First-principles data

Formula  System  Method  Result
wurtzite AlN  Ge replacing Al next to Ti replacing Al, charge -1, spin 1/2, about Cs symmetry  HSE06  sum of Al atomic spin populations 0.04 electrons; sum of Ge atomic spin populations 0.03 electrons; sum of N atomic spin populations 0.08 electrons; sum of Ti atomic spin populations 0.85 electrons
α-Al2O3  Os replacing Al, charge +2, spin 3/2, about C3 symmetry  DD-PBE0 on HSE06 geometries  sum of Al atomic spin populations 0.05 electrons; sum of O atomic spin populations 0.83 electrons; sum of Os atomic spin populations 2.12 electrons